Task: estimate the BLYP result for Ta6BSi2 in P-62m, no. 189.
Answer: density of states within about 0.2 eV of the Fermi energy 1.004 states/eV per atom

Q: What does r2SCAN-L give for the hafnium niobium ruthenium nitride HfNb2Ru3N6 in P312, no. 149?
A: The density of states within about 0.4 eV of the Fermi energy is 0.498 states/eV per atom.